Computed values

Co4PdCu (P-6) was studied in PET-OMat-S (machine-learned potential), where its frequency of the lowest Γ-point optical mode (negative values denote imaginary frequencies) equals 135.7 1/cm. Within r2SCAN meta-GGA, Hf2FeIn (P4/mmm) (remark: doubtful: it relaxed to a cell whose proportions differ from the given one's by over 8%) is found to have a frequency of the lowest Γ-point optical mode (negative values denote imaginary frequencies) of 77.22 1/cm, an optical reflectance for 589 nm light of 51.47 %, a refractive index at 589 nm of 4.100, an extinction coefficient k at 589 nm of 2.790, a refractive index at 193 nm of 1.334 and an extinction coefficient k at 193 nm of 2.133. Within PET-OMat-S (machine-learned potential), ZrAgGe (I4/mmm) is found to have a frequency of the lowest Γ-point optical mode (negative values denote imaginary frequencies) of 76.05 1/cm. CuGaTi2O6 (R3) was studied in DFT (PBEsol), where its frequency of the lowest Γ-point optical mode (negative values denote imaginary frequencies) equals 76.74 1/cm. Within MACE-MPA-0 (machine-learned potential), Ru3Co4Ga (P4/mmm) is found to have a frequency of the lowest Γ-point optical mode (negative values denote imaginary frequencies) of 97.81 1/cm. Within PET-MAD-S 1.6 (machine-learned potential), PdAuCu3 (C2/c) is found to have a frequency of the lowest Γ-point optical mode (negative values denote imaginary frequencies) of 55.95 1/cm. TiRhCuSn (F-43m) was studied in PET-MAD-S 1.6 (machine-learned potential), where its frequency of the lowest Γ-point optical mode (negative values denote imaginary frequencies) equals 116.5 1/cm. YPd2Al3 (P6/mmm) was studied in DFT (PBEsol), where its frequency of the lowest Γ-point optical mode (negative values denote imaginary frequencies) equals 112.3 1/cm. HfZrTi2V2Ru2 (P-4m2) was studied in SevenNet-l3i5 (machine-learned potential) (remark: not the ground state), where its frequency of the lowest Γ-point optical mode (negative values denote imaginary frequencies) equals 63.41 1/cm. SiO2 (P21/c) was studied in r2SCAN meta-GGA, where its frequency of the lowest Γ-point optical mode (negative values denote imaginary frequencies) equals 11.80 1/cm. Sr2FeCuP2 (P-6m2) was studied in DFT (PBEsol) (remark: not the ground state), where its frequency of the lowest Γ-point optical mode (negative values denote imaginary frequencies) equals 88.45 1/cm. Within PET-OMAD-S (machine-learned potential), Ga7As3Bi4 (R3m) is found to have a frequency of the lowest Γ-point optical mode (negative values denote imaginary frequencies) of 18.95 1/cm.